DFT results

Q: What does r²SCAN+U+rVV10 give for FeNpBr₆ (P3̄1m)?
A: The Br 4p-band center vs. VBM (occupied states) is -1.95 eV.